barium zinc orthosilicate (BaZnSiO4) [P6_3], (11-20) face, outermost layer a half-occupied layer of Ba, subsurface O by r2SCAN → filled surface-state position with respect to the VB maximum 0.52 eV, lowest empty surface level below the bottom of the conduction band 0.16 eV, direction-averaged surface stress (tensile positive) 0.8 N/m
Gd2W4O15 [P21/c], (011) surface, ending in O over 2 O by r2SCAN → filled surface-state position with respect to the VB maximum 0.58 eV, lowest empty surface level below the bottom of the conduction band 0.16 eV, direction-averaged surface stress (tensile positive) 0.1 N/m